Computed values

When ScCuIn (Pmma) is calculated with r2SCAN meta-GGA, the N(EF) is 0.34 per eV per atom.